Computed values

PBEsol gives interstitial H in C (Fd-3m) (charge -1) (remark: from a small supercell, whose images affect the defect strongly) a d_H–C (2 nearest C) of 1.16 Å, a H–C bond-stretching stiffness for each of the 2 C atoms closest to H of 4.6 eV/Å², a distance from H to each of its 3rd to 8th closest C neighbors of 1.99 Å and a spring constant for stretching between hydrogen and the 3rd to 8th closest carbon atoms of 4.3 eV/Å².